PET-OMat-S+D3(BJ) (machine-learned potential) gives the (11-20) surface of Cu2AlGaO4 [P-3m1] (4.4 Å film) a specific surface energy of 1.54 J/m2.
DFT-LDA predicts that SeS(001) [P4/mmm, #123] (film thickness 13.7 Å) has a calculated band-gap energy of 0.00 eV.
DFT (PBEsol) gives CdHg2SeTe2 [P3m1] a lattice parameter along the a axis of 4.519 Å and a lattice parameter c of 11.06 Å.
DFT-LDA gives CuAl3(010) [C2/m, #12] (film thickness 7.0 Å) an average DOS within approximately ±0.2 eV of the Fermi level of 0.412 states/eV per atom.
r2SCAN meta-GGA predicts that Nb substituting for Hf in Ba3ZrHf2O9 [P4/mmm, #123] (site fraction 1/4) has a substitution energy of 3.19 eV.
PW91 gives Hf substituting for Ti in CoTiO3 [R-3, #148] (site fraction 1/8) a cell spin magnetic moment of 24 μ_B and a largest on-site spin moment of 2.587 μ_B.
DFT-LDA gives YAl2N3(110) [Cmc2_1, #36] (film thickness 10.0 Å) an IP of 4.04 eV.
PET-OMat-S (machine-learned potential) gives the (11-20) surface of ScGaN2 [P3m1] (8.5 Å film) a specific surface energy of 1.31 J/m2.
DFT (PBE) gives FeNiB2(010) [Amm2, #38] (film thickness 8.4 Å) a magnetic moment per atom of 0.24 μB/atom.
DFT (PBE) gives 1T-Nb2CS2 [P-3m1, #164] an average DOS within approximately ±0.2 eV of the Fermi level of 0.265 states/eV per atom.
rSCAN gives ZrTaNbMo3C6 [Pm, #6] (remark: doubtful: it includes the strain energy of another functional's geometry) a formation energy referenced to the P2/m phases of ZrTa2Mo3C6 and ZrNb2Mo3C6 of -1.031 meV per atom.
LDA+U predicts that FeNiHf2O6 [R3, #146] has a calculated largest eigenvalue gap in the neighborhood of the Fermi level of 2.100 eV and a calculated energy gap between occupied and unoccupied states of 0.000 eV.
DFT (PBEsol) gives ReSTe [F-43m, #216] an E_form of -0.44 eV/atom.
DFT (PBEsol) gives the (100) surface of MgPb [C2/m] (21.9 Å film) an average distance from each atom to its closest neighbor of 3.132 Å, a film thickness t from the outermost nuclear positions of 19.07 Å and a shortest nearest-neighbor distance of 3.106 Å.
PBE+D3(BJ) predicts that a free-standing 2D crystal of NbWSn2S8 [Cm, #8] (2-layer stack) has a cleaving energy of 0.44 J/m2.
DFT-LDA gives L12 Ni3Fe(111) (film thickness 6.0 Å) a magnetic moment per atom of 1.19 μB/atom.
DFT (PBE) gives ZrTaC2(110) [P4/mmm, #123] (film thickness 9.2 Å) an electron work function of 3.44 eV.
r2SCAN meta-GGA gives RhCo(11-20) [R-3m, #166] (film thickness 7.8 Å) a magnetic moment per atom of 1.38 μB/atom.
DFT-LDA gives a neutral O interstitial in CdZnO2 [Pmm2] (under +1% of biaxial strain in the (100) plane (on the ordered crystal's own axes), 32-atom cell, from the pure elements) (remark: doubtful: it includes the strain energy of another functional's geometry) a formation energy of 0.20 eV.
DFT (PBE) gives Li substituting for Cd in CdZnTe2 [P3m1, #156] (-0.5% equibiaxial strain parallel to (0001), Li doping level 11.1%) (remark: doubtful) a cell spin magnetic moment of 0.295 μ_B and a largest on-site spin moment of 0.023 μ_B.
MACE-MPA-0 (machine-learned potential) gives TiVCo6N2 [Fm-3m, #225] an incompressibility of 239 GPa.
DFT (PBE) predicts that a neutral O vacancy (site 4 of 5) in Ba2ScTaO6 [Pmm2, #25] (periodic cell with 30 atoms) (remark: doubtful: the moment doesn't fit the electron count, so bands are partly filled on this k-mesh) has a cell spin magnetic moment of 1.167 μ_B and a largest on-site spin moment of 0.140 μ_B.
DFT (PBE) predicts that Ga5P2As3(11-20) [R3m, #160] (film thickness 4.0 Å) has an electron affinity (EA) of 3.68 eV.
r2SCAN+rVV10 gives a free-standing 2D crystal of NiClI [R3m, #160] (2-layer stack) (remark: doubtful) an electron affinity (EA) of 4.47 eV.
PBE+D3(BJ) gives BiSb3STe2Se3 [Cm, #8] an E_form of -0.19 eV/atom.
HSE06@PBE predicts that a neutral Se vacancy in MgHgSeTe [R3m] (28-atom cell) has a calculated largest eigenvalue gap in the neighborhood of the Fermi level of 1.445 eV and a calculated energy gap between occupied and unoccupied states of 1.445 eV.
DFT-LDA predicts that B5N2P3 [Imm2] (remark: doubtful: it includes the strain energy of another functional's geometry) has an E_form of -0.54 eV/atom.
DFT (PBEsol) gives Si4Ge3C [P-43m, #215] an average DOS within approximately ±0.4 eV of the Fermi level of 0.105 states/eV per atom.
DFT (PBEsol) gives In substituting for Mg (next to 3 S and 1 Se) in Mg3S2Se [P3m1, #156] (site fraction 1/12) (remark: doubtful: the moment doesn't fit the electron count, so bands are partly filled on this k-mesh) a cell spin magnetic moment of 0.554 μ_B and a largest on-site spin moment of 0.148 μ_B.
LAK predicts that Ba3Pd6P3SbAs2 [Cm] (remark: doubtful: it includes the strain energy of another functional's geometry) has an E_form of -0.74 eV/atom.
Experimentally, SiO2 (amorphous) has an electron affinity of 0.9 eV (298 K). DFT-LDA predicts that the (001) surface of α-cristobalite SiO2 [P41212] (7.1 Å film) has an electron affinity (EA) of 4.91 eV.
vdW-DF-C09 predicts that Pd(110) (film thickness 5.5 Å) has an average DOS within approximately ±0.2 eV of the Fermi level of 2.232 states/eV per atom.